{"formula": "BaSrCaSeO6", "sg": "F-43m", "case": "conduction electrons", "xc": "r2SCAN + spin-orbit coupling", "Seebeck coefficient at 300 K (doping 1e+18 per cm³) [μV/K]": -415, "Seebeck coefficient at 300 K (doping 1e+19 per cm³) [μV/K]": -224, "Seebeck coefficient at 300 K (doping 1e+20 per cm³) [μV/K]": -76, "Seebeck coefficient at 300 K (doping 1e+21 per cm³) [μV/K]": -51}
{"formula": "BiSc3S6", "sg": "P21/m", "case": "holes", "xc": "HSE06 + spin-orbit coupling", "Seebeck coefficient at 300 K (doping 1e+18 per cm³) [μV/K]": 528, "Seebeck coefficient at 300 K (doping 1e+19 per cm³) [μV/K]": 331, "Seebeck coefficient at 300 K (doping 1e+20 per cm³) [μV/K]": 147, "Seebeck coefficient at 300 K (doping 1e+21 per cm³) [μV/K]": 38}
{"formula": "Ba5TeS4", "sg": "C2/m", "case": "conduction electrons", "xc": "HSE06 + spin-orbit coupling", "Seebeck coefficient at 300 K (doping 1e+18 per cm³) [μV/K]": -498, "Seebeck coefficient at 300 K (doping 1e+19 per cm³) [μV/K]": -303, "Seebeck coefficient at 300 K (doping 1e+20 per cm³) [μV/K]": -127, "Seebeck coefficient at 300 K (doping 1e+21 per cm³) [μV/K]": -31}
{"formula": "Ca3Rh8B6", "sg": "Fmmm", "case": "hole carriers", "xc": "r2SCAN + spin-orbit coupling", "remark": "The undoped crystal's own electrons and holes change the coefficient by 10 μV/K or more up to 10²¹ per cm³ at 300 K, up to 10²¹ at 600 K and up to 10²¹ at 900 K, and the second set's often at heavier doping and lower temperature too. Those values, of which some even have their sign reversed, hang on the overlap, and on giving electrons and holes the same relaxation time. r2SCAN can close a real gap", "Seebeck coefficient at 300 K (doping 1e+18 per cm³) [μV/K]": 0, "Seebeck coefficient at 300 K (doping 1e+19 per cm³) [μV/K]": 0, "Seebeck coefficient at 300 K (doping 1e+20 per cm³) [μV/K]": 0, "Seebeck coefficient at 300 K (doping 1e+21 per cm³) [μV/K]": -1}